Simulation summary

We ran DFT-LDA on ordered RbAg3Sn0.5Ge0.5 (R3m) (remark: doubtful: it includes the strain energy of another functional's geometry) and found that its formation energy from the elements is 0.07 eV/atom.
When RuFeCoGa (F-43m) is calculated with MACE-MPA-0 (machine-learned potential), the formation energy from the elements is -0.17 eV/atom.
When ordered TaS4I0.5Cl0.5 (C2) is calculated with rev-vdW-DF2, the formation energy from the elements is -0.72 eV/atom.
We ran MS0 on ZrCd3 (Pm-3m) and found that its formation energy from the elements is -0.17 eV/atom.
When CsGeO6Cl (P312) is calculated with MACE-MPA-0 (machine-learned potential), the formation energy from the elements is -0.58 eV/atom.
When Y2IrCu3 (R-3m) is calculated with r2SCAN+rVV10, the formation energy from the elements is -0.42 eV/atom.
When ScAgNiGa (P63mc) is calculated with RPA@r2SCAN, the formation energy from the elements is -0.39 eV/atom.
When VFe (P4/nmm) is calculated with DFT (r2SCAN) (remark: doubtful), the formation energy from the elements is -0.11 eV/atom.